{"formula": "orthorhombic InSc2N3", "sg": "Cmcm", "xc": "LDA", "theoretical min. direct gap [eV]": 1.242}
{"formula": "ordered MoSe0.5Te1.5", "case": "nanosheet, -1% uniaxial strain along the shortest lattice vector", "xc": "HSE06", "remark": "doubtful", "CBM depth below vacuum [eV]": 3.78}
{"formula": "rhombohedral CsLaS2", "sg": "R-3m", "case": "(0001)-plane biaxial strain: +3%, cell clamped out of plane", "xc": "HSE06@PBE", "theoretical min. direct gap [eV]": 3.596}
{"formula": "hexagonal WSiC2", "sg": "P63mc", "xc": "PBEsol", "electronic DOS in a window of about ±0.2 eV centered on the Fermi energy [states/eV per atom]": 0.462}
{"formula": "KLaHf2O6", "sg": "Amm2", "case": "at 8 GPa, started as Amm2", "xc": "PBEsol", "atomic volume [Å³ per atom]": 13.0}
{"formula": "orthorhombic V2NbTa2C5", "sg": "Imm2", "case": "fixed Ti2NbTa2C5 cell", "xc": "r2SCAN", "mean nearest-neighbour (NN) spacing [angstrom]": 2.171, "mean distance d_avg of the 6 nearest atoms from the V site [angstrom]": 2.180}
{"formula": "monoclinic SnGeO3", "sg": "C2/m", "case": "-1.5% equibiaxial strain in (001)", "xc": "r²SCAN+D3(BJ)", "atomic volume [Å³ per atom]": 13.5}
{"formula": "monoclinic IrPtNi2Si4", "sg": "Pm", "case": "+2.4% equibiaxial strain in (100)", "xc": "LAK", "theoretical VBM–CBM gap [eV]": 0.00}
{"formula": "rhombohedral CdZnSi2O6", "sg": "R3", "case": "+1.5% uniaxial strain parallel to [1-100]", "xc": "r2SCAN", "theoretical VBM–CBM gap [eV]": 3.70}
{"formula": "cubic lithium sulfide", "xc": "PBE+D3(BJ)", "elastic stiffness coefficient c44 [GPa]": 38.94, "Poisson's ratio ν_H in the Hill approximation": 0.188, "longitudinal wave velocity of the polycrystalline aggregate [km/s]": 7.372, "v_t (polycrystal) [km/s]": 4.569, "Debye temperature Θ_D from the average sound velocity [K]": 616.9}
{"formula": "trigonal Pd3CoSe2Te2", "sg": "P3m1", "xc": "PBEsol", "electronic DOS in a window of about ±0.2 eV centered on the Fermi energy [states/eV per atom]": 0.736}
{"formula": "tetragonal RuPdGe", "sg": "P4/nmm", "case": "+3% equibiaxial strain in (001)", "xc": "PBEsol", "total magnetic moment per atom [μB/atom]": 0.00}